Task: estimate the r2SCAN+rVV10 result for Cd2AlCr3S8 (space group R-3m).
Answer: shear modulus (Hill average) 34.79 GPa, Young's modulus (Hill average) 92.68 GPa, largest spin moment on one atom 2.782 μB, energy of mixing from CdCr2S4 and CdAl2S4 in the Fd-3m structure -2.025 meV/atom, Poisson's ratio (Hill average) 0.332 and longitudinal speed of sound in a polycrystal 5.811 km/s

Task: estimate the r2SCAN+D3(BJ) result for ZnSn$_2$O$_3$ (space group P2$_1$/m).
Answer: shear modulus (Hill average) 21.03 GPa, Young's modulus (Hill average) 52.73 GPa and Poisson's ratio (Hill average) 0.253

Q: What does SevenNet-0 (machine-learned potential) give for TaScO$_4$ (space group C2/m)?
A: The shear modulus (Hill average) is 49.52 GPa, the Young's modulus (Hill average) is 134.1 GPa, the highest zone-centre vibration of the computed cell is 832.5 cm⁻¹, the Poisson's ratio (Hill average) is 0.354, the longitudinal speed of sound in a polycrystal is 6.191 km/s and the transverse speed of sound in a polycrystal is 2.943 km/s.

Task: estimate the MACE-MPA-0 (machine-learned potential) result for NiCoFe$_2$ (space group P4/mmm).
Answer: shear modulus (Hill average) 50.17 GPa, Young's modulus (Hill average) 135.5 GPa, elastic constant C11 256.8 GPa, elastic constant C12 50.70 GPa, elastic constant C13 136.6 GPa and elastic constant C33 199.1 GPa